Computed values

## W2MoReSe4S4, sheet
MACE-MPA-0 (machine-learned potential) results
mixing energy relative to isostructural W₂MoReS₈ and W₂MoReSe₈ sheets: 15.77 meV/atom